Crystal & Symmetry & Functional & Remark & K/G & Longitudinal acoustic velocity [km/s] & Transverse sound velocity [km/s] & Mean sound velocity vm [km/s] & Characteristic Debye temperature Θ [K] & κ_min [W/(m·K)] & lab value \\
\hline
GeSb4Te4 & #164 & r²SCAN+rVV10 & metallic, and in good metals electrons carry most of the heat & 1.46 & 3.32 & 1.98 & 2.19 & 208 & 0.41 & - \\
VSrTeO6 & #149 & r2SCAN & - & 2.33 & 5.79 & 3.02 & 3.38 & 421 & 1.1 & - \\
Ga2PdZr2 & #127 & r2SCAN & metallic, and in good metals electrons carry most of the heat & 2.11 & 5.30 & 2.86 & 3.19 & 363 & 0.89 & - \\
AuBrF6 & #4 & r²SCAN+rVV10 & - & 2.34 & 2.26 & 1.18 & 1.32 & 159 & 0.42 & - \\
W2V2Ti & #11 & r2SCAN & metallic, and in good metals electrons carry most of the heat & 2.88 & 4.94 & 2.40 & 2.70 & 326 & 0.89 & - \\
antifluorite Be2B & #225 & r2SCAN & metallic, and in good metals electrons carry most of the heat & 1.22 & 12.4 & 7.77 & 8.56 & 1277 & 3.9 & longitudinal speed of sound = 12 km/s (ceramic, ultrasonic velocity), transverse speed of sound = 8 km/s (ceramic, contains BeO and BeB2 impurities, some porosity) \\
Ni4TiZrHfAs4 & #6 & r2SCAN & metallic, and in good metals electrons carry most of the heat & 2.13 & 5.38 & 2.89 & 3.23 & 385 & 1.0 & - \\
Fe4TaTi5 & #123 & r2SCAN & metallic, and in good metals electrons carry most of the heat & 1.98 & 6.40 & 3.52 & 3.92 & 488 & 1.3 & - \\
GaPtCuO4 & #74 & r2SCAN & - & 2.69 & 5.55 & 2.76 & 3.10 & 415 & 1.2 & - \\
Fe2AsP & #26 & r2SCAN & metallic, and in good metals electrons carry most of the heat & 1.09 & 6.11 & 3.92 & 4.31 & 551 & 1.4 & - \\
C17H16N4 & #7 & r²SCAN+rVV10 & - & 2.17 & 3.81 & 2.04 & 2.27 & 322 & 0.99 & - \\
Zn6Ag2Pd & #189 & r2SCAN & metallic, and in good metals electrons carry most of the heat & 7.30 & 3.77 & 1.28 & 1.46 & 176 & 0.58 & - \\